Simulation summary

second transition state in the aqueous cleavage of the Si-O bond of SiF3-OSn(OH)3 (a cluster model of a silicate of Sn) by H3PO4, 3 further explicit waters, etchant at 1 mol/L, associative path; at this point: 2 H transfers by ωB97M-V/SMD//B3LYP-D4 → Wiberg index of the scissile Si–O bond to the leaving group 0.64, intrinsic atomic orbital partial charge on the central silicon atom 2.00 e, IAO charge on the leaving O -0.93 e
reaction intermediate for Si–O bond cleavage by F⁻ in Si(GeH3)3-OH (SiGe cluster model) in aqueous solution, 3 further explicit waters, etchant at 1 mol/L, associative path; at this point: adduct by ωB97M-V/SMD//B3LYP-D4 → Wiberg index of the scissile Si–O bond to the leaving group 0.67, intrinsic atomic orbital partial charge on the central silicon atom 0.89 e, IAO charge on the leaving O -0.87 e, WBI of the newly formed Si–F bond 0.37
first transition state in the aqueous cleavage of the Si-O bond of SiF3-OAl(OH)3⁻ (a cluster model of a silicate of Al) by OH⁻, 3 further explicit waters, etchant at 1 mol/L, associative path; at this point: Si-O forms by ωB97M-V/SMD//B3LYP-D4 (remark: continuum solvation is poor at so high a charge) → Wiberg index of the scissile Si–O bond to the leaving group 0.94, intrinsic atomic orbital partial charge on the central silicon atom 2.00 e, IAO charge on the leaving O -1.06 e, Wiberg bond index of the forming Si–O bond 0.24
fourth TS on the aqueous pathway for F⁻-induced Si–O bond cleavage in the SiF3–OSi(OH)3 cluster representing SiO2, 4 further explicit waters, etchant at 1 mol/L, associative path; at this point: H transfer by ωB97M-V/SMD//B3LYP-D4 → Wiberg index of the scissile Si–O bond to the leaving group 0.41, intrinsic atomic orbital partial charge on the central silicon atom 1.96 e, IAO charge on the leaving O -0.93 e
the intermediate in the aqueous cleavage of the Si-O bond of Si(CH2CH2CF3)(OH)2-OSiH3 (a cluster model of a low-k film or a silane's monolayer) by water, 3 further explicit waters, in pure water, associative path; at this point: adduct by ωB97M-V/SMD//B3LYP-D4 → Wiberg index of the scissile Si–O bond to the leaving group 0.54, intrinsic atomic orbital partial charge on the central silicon atom 1.77 e, IAO charge on the leaving O -1.04 e